DFT results

At the N12 level, intermetallic SrPdCu$_{4}$ (P$\bar{6}$m2) (-1.5% biaxial strain in the (0001) plane) shows a volume of 16 Å³/atom.
At the hybrid DFT (HSE06) level, BiInF6 (R-3) (remark: doubtful: it relaxed to a cell whose proportions differ from the given one's by over 8%) shows a calculated bandgap of 5.5 eV.
At the SCAN+rVV10 level, the cesium rubidium copper antimonide CsRb$_{4}$CuSb$_{2}$ (R$\bar{3}$m) (+0.75% shear strain between [0001] and [1-100]) shows a calculated direct gap E$_{g}$,dir of 1.376 eV.
According to vdW-DF3-opt2, the molybdenum titanium gallium carbide MoTiGaC (P$\bar{3}$m1) (on the lattice of MoCrGaC) has an electronic density of states near the Fermi level (within about 0.2 eV) of 0.306 states/eV per atom.
According to revTPSS, the strontium rhodium cadmium nitride Sr$_{2}$RhCdN (P4/mmm) (+2% uniaxial strain along [001], other dimensions held) has an electronic density of states near the Fermi level (within about 0.2 eV) of 0.420 states/eV per atom.
At the r²SCAN0 level, the barium calcium selenide Ba$_{2}$CaSe$_{3}$ (P$\bar{3}$m1) (on the lattice of Ba2CaS3) shows a calculated bandgap of 3.4 eV.
According to DFT (r2SCAN), tetragonal As4InScY2 (I-4m2) has a volume of 24 Å³/atom.
At the DFT-PBEsol level, intermetallic ScWMo$_{4}$ (C2/m) (+2% uniaxial strain along [001]) shows an electronic density of states near the Fermi level (within about 0.2 eV) of 0.692 states/eV per atom, an E$_{strained}$ − E$_{unstrained}$ of 6.076 meV atom⁻¹ and a σ (uniaxial, tension positive) of 5.911 GPa.
According to WC, NbAu7 (Fm-3m) (remark: doubtful: a missing or small moment may come from starting with too little spin, or none) has an electronic density of states near the Fermi level (within about 0.2 eV) of 1.146 states/eV per atom.
According to hybrid DFT (HSE06), Tl$_{2}$SeCl$_{4}$Br$_{2}$ (I4/mmm) (+3% biaxial strain in the (001) plane) has a length of lattice vector a of 7.418 angstrom, a unit-cell edge length c of 10.07 angstrom, a ρ$_{calc}$ of 4.730 g cm⁻³, a mean NN distance of 2.710 angstrom, a shortest Se–neighbor distance in the first coordination shell of 2.398 angstrom and a maximum distance from Se to its first-shell neighbors of 2.557 angstrom.
At the DFT (r2SCAN) level, CdGa2 (I4/mmm) shows a volume of 19 Å³/atom.
At the DFT (r2SCAN) level, intermetallic FeZn$_{6}$ (Fm$\bar{3}$m) (+2% biaxial strain in the (111) plane) shows a magnetic moment per atom of 0.2 μB per atom.
According to DFT-PBEsol, SnTiH6 (Fm-3m) has a reflectance at 589 nm of 9.143 %, a refractive index at 589 nm of 1.700, an extinction coefficient at 589 nm of 0.441, a refractive index at 193 nm of 0.905 and an extinction coefficient at 193 nm of 1.656.
At the DFT-PBEsol level, Sm2BiO2 (I4/mmm) shows an electronic density of states near the Fermi level (within about 0.2 eV) of 3.367 states/eV per atom, a spin polarisation in the vicinity of the Fermi level of 96.09 % and a largest local spin magnetic moment μ$_{spin}$ of 5.140 μ_B.
According to hybrid DFT (HSE06), SbIn$_{3}$S$_{4}$Te$_{2}$ (Cm) (+1.6% uniaxial strain along [001], other dimensions held) has a calculated bandgap of 2.3 eV.
At the SG4 level, the yttrium ruthenium tin germanide Y$_{3}$RuSn$_{3}$Ge$_{2}$ (P$\bar{6}$2m) (+0.75% uniaxial strain along [1-100]) shows an electronic density of states near the Fermi level (within about 0.2 eV) of 0.537 states/eV per atom.